Computed values

crystal; system; theory; remark; XPS chemical shift of Hf 4f7/2 from the substrate component [eV]
hydroxylated monoclinic HfO2(-111) surface (2.3 terminal OH/nm², 2.3 bridging OH/nm²); "surface Hf atom (bonded to 6 O, and to I of the adsorbate; 1.6 Å below the adsorbate-free surface's top heavy atom; one of 3 alike) beside intact adsorbed TiI4, adsorbed at a surface density of 0.76 × 10¹⁴ per cm²"; HSE06 ΔSCF on r²SCAN+rVV10 geometries; "its lab check passed, but had no case like this; a bond of the surface opens; less sure for a transition metal in a compound"; 0.18